DFT results

* B diffusion along the symmetrical [1-10] tilt boundary (Σ = 3, (112) boundary plane) in face-centred cubic Ir: RPBE (remark: the same calculation in r2SCAN missed its lab check) segregation energy from its most stable site in bulk Ir (negative if bound) -1.45 eV